Simulation summary

compound	space group	theory	remark	mixing enthalpy with respect to I4/mmm VAl3 and I4/mmm VZn3 [meV/atom]
Zn3Al3V2	C222, no. 21	DFT-r2SCAN	doubtful: the cell and its end members may not have kept one structure	9.862